First-principles data

Task: estimate the r²SCAN result for ZnPb4S3Se2 in I4/mmm.
Answer: formation energy -0.63 eV per atom